According to optB88-vdW//rev-vdW-DF2, the cleavage reaction H2O2(a) → 2 OH(a) on the CH2CHCH2-covered Ir(111) facet (2.9 CH2CHCH2 per square nanometre) (1.03 nm² surface supercell) (remark: the same calculation in rev-vdW-DF2 missed its lab check on clean surfaces' barriers; it binds differently on the clean surface) has a transition-state energy relative to that on the clean surface, both referenced to the gas phase of 0.08 eV.
According to LC-ωPBE-D3(BJ)/SMD//B3LYP-D4 with no outer waters and a literature proton hydration energy, the equilibrium between [Ru(C2H7NO)(H2O)4]²⁺ + H2O and [Ru(C2H7NO)(OH)(H2O)4]⁺ + H⁺ in water (ligand, in any protonation state: ethanolamine) (remark: the same calculation in ωB97M-V/SMD missed its lab check; the method's mean absolute error on like measurements is 4.1 log units) has a pK_a at 25 °C of 13.9.
According to DFT-r2SCAN, an O atom (bonded to 3 Ga; 2.75 Å from the defect) (the lower in coupling of 2 such) at an O vacancy with one H 3.2 Å away (charge -1; as H on metal; the missing O was bonded to 3 Ga; the metals nearest to the vacant site are Ga at 1.6 Å, In at 1.8 Å, Ga at 2.1 Å, Ga at 3.1 Å and Ga at 3.4 Å) in amorphous In-Ga oxide (In:Ga = 1:5) (remark: such values missed their lab check; a learned potential made the glass; metals trap two of the electrons, and in HSE06 such forms are almost never as stable as charge +1) has a ¹⁷O NMR quadrupolar coupling parameter C_Q of 4.76 MHz and an electric-field-gradient (EFG) asymmetry η of 0.53.
According to r2SCAN+rVV10, rutile TiO2 with 1 Pb for Ti and 2 Ta for Ti in 16 formula units (lowest arrangement found, stress-free, space group P1, the ideal rutile cell's axes a ≤ b) (remark: not checked against measurements; the rutile cell can't hold a distortion that may lower it; the cell is polar, so this may be a frozen ferroelectric's response; undoped rutile TiO2 comes out much too soft; includes local shifts around the defects) has a polarization P from ionic displacements and formal charges of 6.5 μC/cm².
At the r2SCAN on r2SCAN+rVV10 geometries level, 2H-MoSe2 (P63/mmc) with a substitutional Os_Mo density of 6.7×10²⁰ cm⁻³ (4.17% of the Mo sublattice) (bulk, neutral dopants in a periodic supercell, pristine r2SCAN+rVV10 lattice constants, C2v site symmetry, SOC neglected) (remark: not checked against measurements; another form is close in energy, and other methods may prefer it) shows an energy of the lowest split conduction-band-edge level in the doped crystal relative to the undoped edge of -0.098 eV, a fraction of conduction-band-edge spectral weight in the lowest of the split levels of 48 %, an energy shift on doping of the second-lowest component of the split conduction band minimum of 0.010 eV, a Bloch spectral weight of the next-to-lowest level of the split CB edge of 30 %, a doping-induced conduction band edge shift ΔEc for the third split level from the bottom of 0.069 eV and a spectral weight of the third-lowest split conduction-band-edge level of 7 %.
According to harmonic transition-state theory on RPBE//rev-vdW-DF2, decomposition of adsorbed Co(CO)2(NO) to adsorbed Co(CO)2 and adsorbed NO on Co/Si-terminated CoSi2(110) has a log10(kf/s⁻¹) at 200 °C of 11.7, a log10(kf/s⁻¹) at 300 °C of 12.1 and a log10(kf/s⁻¹) at 400 °C of 12.4.
At the LC-ωPBE-D3(BJ)/SMD//B3LYP-D4 level, wet cleavage of the Si-O bond of Si(CH2NH2)(OH)2-OSiH3 by water, no added acid or base (cluster model of a low-k film or silane monolayer) (associative pathway in pure water, 3 extra explicit H2O) (remark: this method missed its lab check) shows a complexation free energy at 25 °C (reactant complex minus separated reactants) of -4.4 kJ/mol, a ΔG_TS1 referenced to the separate reactants (Si–O bond making and H transfer, T = 25 °C) of 49.3 kJ/mol, a free energy ΔG of the reaction intermediate referenced to infinitely separated reactants (adduct, 25 °C) of 11.9 kJ/mol, a ΔG‡(TS2) with respect to the separated reactants for Si–O bond scission at 25 °C of 38.9 kJ/mol and a free energy of the product complex with respect to the isolated reactants at 25 °C of 1.6 kJ/mol.
At the r2SCAN+rVV10 on rev-vdW-DF2 geometries level, an ordered monolayer of the thiol C11H25NS (R-SH → RS* + H*, R = 11-aminoundecyl, H* on a surface anion) on bare (101)-oriented anatase TiO2 substrate (remark: this kind of calculation missed its lab check; at one density or more, protons moved, so the layer isn't quite the equation's product) shows a most stable coverage by energy per molecule (among 2.58, 3.45 and 5.17) of 5.17 molecules/nm².
At the rev-vdW-DF2 on r2SCAN+rVV10 geometries level, Cd single atom on pristine GaSe monolayer, free-standing (remark: the same calculation in r2SCAN+rVV10 missed its lab check) shows an E_sheet + E_free atom − E_sheet+atom at the most stable site of 0.12 eV and a penetration transition-state energy vs. free atom of 2.18 eV.
According to HSE06 on r2SCAN geometries, an O atom (neighbours Ga at 1.84 Å (which has 4 O), Ga at 1.85 Å (3 O), Zn at 2.04 Å (4 O); 4.84 Å from the defect) at an O vacancy holding one H (charge 0; as H on metal; the missing O was bonded to 2 Ga and 1 Zn; nearest metals Ga at 1.6 Å, Zn at 1.8 Å, Ga at 3.0 Å, Zn at 3.3 Å and Ga at 3.4 Å) in non-crystalline Ga-Zn oxide of metal composition Ga:Zn = 2:1 (remark: a learned potential made the glass; this form is never the stable one in HSE06) has a s-orbital spin population in the atom's PAW sphere of 0.005 electrons and a np↑ − np↓ within the atomic PAW sphere of 0.072 electrons.
At the DFT-r2SCAN level, an O atom (bonded to 2 Ga and 1 Zn; 2.07 Å from the defect) at an O vacancy (charge +2; the missing O was bonded to 3 Ga; nearest metals Ga at 1.5 Å, Ga at 2.0 Å, Ga at 2.8 Å, Ga at 3.0 Å and Ga at 3.4 Å) in non-crystalline Ga-Zn oxide of metal composition Ga:Zn = 5:1 (remark: not checked against measurements; a learned potential made the glass; without the cell's charged background, about 0.2 eV higher per unit of positive charge; with the core hole its sign may differ) shows an initial-state oxygen 1s core-electron binding energy minus its mean value in the film without defects of -0.22 eV and an O 1s binding energy shift without final-state effects, relative to the same atom in the absence of the defect of -0.44 eV.
According to PBEsol ΔSCF on r2SCAN+rVV10 geometries, a surface Cu atom (bonded to 9 Cu, and to B of the adsorbate; level with the adsorbate-free surface's top heavy atom; one of 3 alike) beside reacted BI3 (split into BI (on Cu) and 2 × I (on Cu)) on adsorbate-free Cu (111) facet (at a coverage of 1.14/nm²) (remark: its lab check passed, but had no case like this; other products may be lower) has a Cu 2p3/2 core-level binding energy (CLBE, Fermi-level reference, aligned to one measured peak) of 933.04 eV and a Cu 2p3/2 BE shift from the substrate signal of 0.23 eV.
At the optB88-vdW//rev-vdW-DF2 level, HCOOH* decomposition to HCOO* and H* on the (10-15) face of ruthenium carrying 1.8 acetylacetonate groups per square nanometer (1.69 nm² cell, acac: acetylacetonate) (remark: the same calculation in rev-vdW-DF2 missed its lab check on clean surfaces' barriers; the barrier may be far too high, as the path may not begin at the reactant's lowest pose; any barrier to entering the layer is left out) shows a TS energy vs. gas-phase reactant of -1.03 eV.
At the rev-vdW-DF2 level, SiH3SiH2SiH2 at Ni-terminated Ni2Si(100) (δ phase, b < a < c axis convention) precovered by 5.7 Cl per nm² (1.05 nm² surface supercell) (remark: an adsorbate has partly split) shows a shortest Si-Ni distance (adsorbate Si, surface Ni) of 2.20 angstrom, a shortest bond from adsorbate Si to surface Si of 2.49 angstrom, a shortest H-Ni distance (adsorbate H, surface Ni) of 1.61 angstrom, a longest Si-H bond length in the adsorbate of 1.65 angstrom and a longest Si–Si bond in the adsorbed species of 2.67 angstrom.
At the r2SCAN+rVV10 level, α-PbO2-type TiO2 with 1 Bi for Ti and 1 Ta for Ti in 16 formula units (lowest arrangement found, stress-free, space group P1) (remark: not checked against measurements; the α-PbO2-type cell's phonons weren't tested) shows a mean distance between titanium and its coordinating neighbours of 1.941 angstrom, an effective coordination number (ECN) of titanium of 5.4, a mean distance between tantalum and its coordinating neighbours of 1.983 angstrom, an effective coordination number (ECN) of tantalum of 5.6, a mean distance between bismuth and its coordinating neighbours of 2.257 angstrom and an effective coordination number (ECN) of bismuth of 5.9.
At the LDA on PBEsol geometries level, amorphous Ti48Al12N40 (melt-quenched) (remark: a learned potential made the glass) shows a DOS at the Fermi level of 0.52 states/(eV atom).